Compound & Space group & Theory & Result & expt. \\
\hline
LiPt$_{2}$Al intermetallic & P4/mmm & DFT-r2SCAN & D$_{calc}$ 13.12 g/cm³; E$_{compound}$ − E$_{competing}$ phases 48 meV per atom; energy of cohesion 5.10 eV/atom; density of states at the Fermi energy 0.19 per eV per atom & - \\
In$_{2}$Hg$_{3}$As$_{4}$Se$_{12}$ & P-42c & r2SCAN+rVV10 & D$_{calc}$ 5.32 g/cm³; E$_{compound}$ − E$_{competing}$ phases 51 meV per atom; energy of cohesion 2.73 eV/atom & - \\
iron cobalt silicide (Fe$_{7}$Co$_{12}$Si$_{5}$) & C2/m & DFT-r2SCAN & D$_{calc}$ 7.74 g/cm³; E$_{compound}$ − E$_{competing}$ phases 7 meV per atom; energy of cohesion 5.07 eV/atom; density of states at the Fermi energy 0.21 per eV per atom & - \\
calcium copper bismuth phosphide (Ca$_{6}$Cu$_{6}$BiP$_{5}$) & P-62m & r2SCANh & D$_{calc}$ 4.67 g/cm³; E$_{compound}$ − E$_{competing}$ phases 29 meV per atom & - \\
sodium tantalum nitride (NaTaN$_{2}$) & R-3m & DFT-r2SCAN & D$_{calc}$ 8.10 g/cm³; energy of cohesion 5.77 eV/atom & - \\
rhombohedral AlBiO$_{3}$ & R3c & DFT-r2SCAN & D$_{calc}$ 8.47 g/cm³; energy of cohesion 5.14 eV/atom & density = 8.201 g/cm³ (perovskite, from unit-cell volume) \\
Sr$_{3}$P$_{2}$O & R-3c & DFT-r2SCAN & D$_{calc}$ 3.95 g/cm³; E$_{compound}$ − E$_{competing}$ phases 107 meV per atom; energy of cohesion 4.22 eV/atom & - \\
gadolinium lutetium scandium oxide (Gd$_{10}$Lu$_{3}$Sc$_{3}$O$_{24}$) & R3 & DFT-r2SCAN & D$_{calc}$ 7.43 g/cm³; E$_{compound}$ − E$_{competing}$ phases 31 meV per atom; energy of cohesion 7.08 eV/atom & - \\
TaNb11Si11B & Imm2 & DFT-r2SCAN & D$_{calc}$ 7.02 g/cm³; E$_{compound}$ − E$_{competing}$ phases 75 meV per atom; energy of cohesion 6.26 eV/atom; density of states at the Fermi energy 0.48 per eV per atom & - \\
TaNBrCl & C2/m & r2SCAN+rVV10 & D$_{calc}$ 5.81 g/cm³; E$_{compound}$ − E$_{competing}$ phases 3 meV per atom; energy of cohesion 5.32 eV/atom & - \\
Na6Bi2O & C2/c & r2SCAN+rVV10 & D$_{calc}$ 4.29 g/cm³; E$_{compound}$ − E$_{competing}$ phases 38 meV per atom; energy of cohesion 2.38 eV/atom & - \\
TiFeCo$_{2}$ intermetallic & P4/mmm & DFT-r2SCAN & D$_{calc}$ 7.47 g/cm³; E$_{compound}$ − E$_{competing}$ phases 57 meV per atom; energy of cohesion 4.96 eV/atom; density of states at the Fermi energy 0.58 per eV per atom & - \\